{"compound": "monoclinic HfO2", "space_group": "P21/c", "system": "interstitial W, net spin 0 μB at charge +2 and 1 μB at charge +1", "method": "r2SCAN", "remark": "such energies were too low in their lab check", "vertical emission energy for radiative electron capture at charge state +2 [eV]": 0.22, "E_opt (vertical), electron photoionization to the conduction band from charge +1 [eV]": 2.73}
{"compound": "3C-gallium monophosphide", "system": "interstitial gallium (Ga_i), M_tot = 1 μ_B at q = +2, M_tot = 0 μ_B at q = +1, metastable state at q = +1", "method": "HSE06", "remark": "such energies were too low in their lab check", "vertical emission energy for radiative electron capture at charge state +2 [eV]": 1.51, "E_opt (vertical), electron photoionization to the conduction band from charge +1 [eV]": 1.75, "vertical luminescence energy for valence-band hole capture, initial defect charge +1 [eV]": 0.51, "vertical valence-band-to-defect transition energy, initial charge +2 [eV]": 0.74}
{"compound": "wurtzite GaN", "space_group": "P63mc", "system": "Be on Ga's site next to a vacancy of Ga, net spin 2 μB at charge 0 and 3 μB at charge -1", "method": "HSE06", "remark": "the same atoms are lower as another defect; may be a broken-symmetry spin state; the spin is unsure; such energies were too low in their lab check", "vertical emission energy for radiative electron capture at charge state 0 [eV]": 1.74, "E_opt (vertical), electron photoionization to the conduction band from charge -1 [eV]": 2.73, "vertical luminescence energy for valence-band hole capture, initial defect charge -1 [eV]": 0.49, "vertical valence-band-to-defect transition energy, initial charge 0 [eV]": 1.48}
{"compound": "diamond-cubic germanium", "system": "phosphorus-vacancy complex (P_Ge–V_Ge), spin magnetic moments of 1 and 0 μB in charge states -2 and -3, respectively", "method": "HSE06", "remark": "less sure for a partly filled level; such energies were too low in their lab check", "vertical emission energy for radiative electron capture at charge state -2 [eV]": 0.14, "E_opt (vertical), electron photoionization to the conduction band from charge -3 [eV]": 0.25, "vertical luminescence energy for valence-band hole capture, initial defect charge -3 [eV]": 0.54, "vertical valence-band-to-defect transition energy, initial charge -2 [eV]": 0.65}
{"compound": "monoclinic zirconium oxide", "space_group": "P21/c", "system": "zirconium-site iridium (Ir_Zr), spin magnetic moments of 1 and 0 μB in charge states -2 and -3, respectively", "method": "DD-r2SCAN", "remark": "one charge is never the lowest (negative U); the host also self-traps holes; such values missed their lab check", "vertical luminescence energy for valence-band hole capture, initial defect charge -3 [eV]": 3.51, "vertical valence-band-to-defect transition energy, initial charge -2 [eV]": 5.37}
{"compound": "cubic cadmium(II) telluride", "system": "cadmium-site rhenium (Re_Cd), spin magnetic moments of 1 and 0 μB in charge states +2 and +1, respectively", "method": "r2SCAN", "remark": "such energies were too low in their lab check", "vertical emission energy for radiative electron capture at charge state +2 [eV]": 0.84, "E_opt (vertical), electron photoionization to the conduction band from charge +1 [eV]": 1.13, "vertical valence-band-to-defect transition energy, initial charge +2 [eV]": 0.33}
{"compound": "4H-carborundum", "system": "phosphorus–carbon complex (P_C–C_i), quasi-cubic (k) C site, total magnetic moment 1 μB for q = +2 and 0 μB for q = +1, metastable configuration for q = +1", "method": "HSE06", "remark": "the pair isn't bound at some charges; such energies were too low in their lab check", "vertical emission energy for radiative electron capture at charge state +2 [eV]": 1.50, "E_opt (vertical), electron photoionization to the conduction band from charge +1 [eV]": 2.57, "vertical luminescence energy for valence-band hole capture, initial defect charge +1 [eV]": 0.57, "vertical valence-band-to-defect transition energy, initial charge +2 [eV]": 1.64}
{"compound": "β-trisilicon tetranitride", "space_group": "P63/m", "system": "vacancy–hydrogen complex (V_N–H_i), N site in a shell of 3 Si, mean radius 1.73 Å, charge states +1 and 0 with net moments of 1 μB and 0 μB respectively, the 0 state being metastable", "method": "HISS", "remark": "one charge is never the lowest (negative U); a lower electronic state was found; such values missed their lab check", "vertical emission energy for radiative electron capture at charge state +1 [eV]": 2.64, "E_opt (vertical), electron photoionization to the conduction band from charge 0 [eV]": 5.84, "vertical luminescence energy for valence-band hole capture, initial defect charge 0 [eV]": 0.78, "vertical valence-band-to-defect transition energy, initial charge +1 [eV]": 3.99}
{"compound": "diamond cubic elemental silicon", "system": "gold–sodium complex (Au_Si–Na_i), spin magnetic moments of 1 and 0 μB in charge states +1 and 0, respectively", "method": "DD-r2SCAN", "remark": "the spin is unsure; such values missed their lab check", "vertical emission energy for radiative electron capture at charge state +1 [eV]": 0.74, "E_opt (vertical), electron photoionization to the conduction band from charge 0 [eV]": 0.97, "vertical luminescence energy for valence-band hole capture, initial defect charge 0 [eV]": 0.18, "vertical valence-band-to-defect transition energy, initial charge +1 [eV]": 0.41}
{"compound": "anatase titanium(IV) oxide", "system": "oxygen-site nitrogen (N_O), M_tot = 2 μ_B at q = +3, M_tot = 1 μ_B at q = +2, metastable state at q = +3", "method": "HSE06", "remark": "one charge is never the lowest (negative U); such energies were too low in their lab check", "vertical emission energy for radiative electron capture at charge state +3 [eV]": 0.73}
{"compound": "periclase (magnesium monoxide)", "system": "magnesium-site technetium (Tc_Mg), spin magnetic moments of 1 and 0 μB in charge states 0 and -1, respectively", "method": "DD-r2SCAN", "remark": "such values missed their lab check", "vertical emission energy for radiative electron capture at charge state 0 [eV]": 0.92, "E_opt (vertical), electron photoionization to the conduction band from charge -1 [eV]": 3.41, "vertical luminescence energy for valence-band hole capture, initial defect charge -1 [eV]": 5.21, "vertical valence-band-to-defect transition energy, initial charge 0 [eV]": 7.71}
{"compound": "α-aluminium oxide", "system": "aluminum-site rhenium (Re_Al), spin magnetic moments of 1 and 0 μB in charge states -3 and -4, respectively", "method": "HISS", "remark": "one charge is never the lowest (negative U); an unsure charge correction; such values missed their lab check", "vertical emission energy for radiative electron capture at charge state -3 [eV]": 0.49, "E_opt (vertical), electron photoionization to the conduction band from charge -4 [eV]": 3.18, "vertical luminescence energy for valence-band hole capture, initial defect charge -4 [eV]": 6.26, "vertical valence-band-to-defect transition energy, initial charge -3 [eV]": 8.95}
{"compound": "wurtzite AlN", "space_group": "P63mc", "system": "Sb on N's site, net spin 0 μB at charge +6 and 1 μB at charge +5", "method": "DD-r2SCAN", "remark": "one charge is never the lowest (negative U); an unsure charge correction; such values missed their lab check", "vertical emission energy for radiative electron capture at charge state +6 [eV]": 4.18, "E_opt (vertical), electron photoionization to the conduction band from charge +5 [eV]": 6.47, "vertical luminescence energy for valence-band hole capture, initial defect charge +5 [eV]": 0.18, "vertical valence-band-to-defect transition energy, initial charge +6 [eV]": 2.46}
{"compound": "C", "space_group": "Fd-3m", "system": "interstitial C, net spin 1 μB at charge +1 and 0 μB at charge 0", "method": "HSE06", "remark": "the spin is unsure; may be a broken-symmetry spin state; such energies were too low in their lab check", "vertical emission energy for radiative electron capture at charge state +1 [eV]": 4.03, "E_opt (vertical), electron photoionization to the conduction band from charge 0 [eV]": 4.42, "vertical luminescence energy for valence-band hole capture, initial defect charge 0 [eV]": 0.88, "vertical valence-band-to-defect transition energy, initial charge +1 [eV]": 1.27}
{"compound": "α-quartz SiO2", "space_group": "P3221", "system": "F on O's site next to S on O's site, net spin 1 μB at charge 0 and 0 μB at charge -1, in a metastable form at charge 0", "method": "HISS", "remark": "it has rearranged away from the named sites; one charge is never the lowest (negative U); such values missed their lab check", "vertical emission energy for radiative electron capture at charge state 0 [eV]": 0.28, "E_opt (vertical), electron photoionization to the conduction band from charge -1 [eV]": 5.82, "vertical luminescence energy for valence-band hole capture, initial defect charge -1 [eV]": 3.16, "vertical valence-band-to-defect transition energy, initial charge 0 [eV]": 8.69}
{"compound": "monoclinic gallia", "system": "zirconium–vacancy complex (Zr_Ga–V_O), Ga site with 6 O neighbours at a mean 2.00 Å and O site with 3 Ga neighbours at a mean 1.87 Å, magnetic moment 1 μ_B at q = +2 and 0 μ_B at q = +1, metastable configuration at q = +2", "method": "HSE06", "remark": "one charge is never the lowest (negative U); the pair isn't bound at some charges; the host also self-traps holes; such energies were too low in their lab check", "vertical luminescence energy for valence-band hole capture, initial defect charge +1 [eV]": 0.25, "vertical valence-band-to-defect transition energy, initial charge +2 [eV]": 2.99}
{"compound": "zinc-blende Si0.5Ge0.5", "system": "silicon-site silver (Ag_Si), chemically ordered alloy, total spin moment of 1 μ_B in the 0 charge state and 2 μ_B in the -1 charge state", "method": "r2SCAN", "remark": "the spin is unsure; such energies were too low in their lab check", "vertical emission energy for radiative electron capture at charge state 0 [eV]": 0.37, "E_opt (vertical), electron photoionization to the conduction band from charge -1 [eV]": 0.47, "vertical luminescence energy for valence-band hole capture, initial defect charge -1 [eV]": 0.30, "vertical valence-band-to-defect transition energy, initial charge 0 [eV]": 0.40}
{"compound": "zinc-blende ZnSe", "system": "selenium antisite on the zinc site (Se_Zn), spin magnetic moments of 1 and 0 μB in charge states +1 and 0, respectively", "method": "DD-r2SCAN", "remark": "such values missed their lab check", "vertical emission energy for radiative electron capture at charge state +1 [eV]": 1.55, "E_opt (vertical), electron photoionization to the conduction band from charge 0 [eV]": 2.49, "vertical luminescence energy for valence-band hole capture, initial defect charge 0 [eV]": 0.32, "vertical valence-band-to-defect transition energy, initial charge +1 [eV]": 1.26}
{"compound": "cubic boron monoarsenide", "space_group": "F-43m", "system": "boron-site bismuth (Bi_B), spin magnetic moments of 1 and 0 μB in charge states +1 and 0, respectively", "method": "HISS", "remark": "such values missed their lab check", "vertical emission energy for radiative electron capture at charge state +1 [eV]": 0.65, "E_opt (vertical), electron photoionization to the conduction band from charge 0 [eV]": 1.05, "vertical luminescence energy for valence-band hole capture, initial defect charge 0 [eV]": 1.10, "vertical valence-band-to-defect transition energy, initial charge +1 [eV]": 1.50}
{"compound": "cubic indium sesquioxide", "system": "indium-site technetium (Tc_In), In site in a shell of 6 O, mean radius 2.19 Å, charge states +2 and +1 with net moments of 2 μB and 3 μB respectively, the +1 state being metastable", "method": "HISS", "remark": "such values missed their lab check", "vertical emission energy for radiative electron capture at charge state +2 [eV]": 0.37, "E_opt (vertical), electron photoionization to the conduction band from charge +1 [eV]": 2.95}
{"compound": "ordered Hf0.5Zr0.5O2", "space_group": "Pc", "system": "tungsten–hydrogen complex (W_Hf–H_i), M_tot = 1 μ_B at q = +2, M_tot = 2 μ_B at q = +1, metastable state at q = +2", "method": "HSE06", "remark": "the pair isn't bound at some charges; such energies were too low in their lab check", "vertical emission energy for radiative electron capture at charge state +2 [eV]": 1.68, "E_opt (vertical), electron photoionization to the conduction band from charge +1 [eV]": 3.44}
{"compound": "cubic yttrium(III) oxide", "space_group": "Ia-3", "system": "yttrium-site aluminum (Al_Y), Y site surrounded by 6 O atoms averaging 2.28 Å away, m_tot(q = +1) = 1 μB, m_tot(q = 0) = 0 μB", "method": "r2SCAN", "remark": "such energies were too low in their lab check", "vertical emission energy for radiative electron capture at charge state +1 [eV]": 3.45}
{"compound": "cubic gallium(III) antimonide", "system": "gallium antisite on the antimony site (Ga_Sb), spin magnetic moments of 0 and 1 μB in charge states 0 and -1, respectively", "method": "HISS", "remark": "the spin is unsure; such values missed their lab check", "vertical emission energy for radiative electron capture at charge state 0 [eV]": 0.27, "vertical valence-band-to-defect transition energy, initial charge 0 [eV]": 0.81}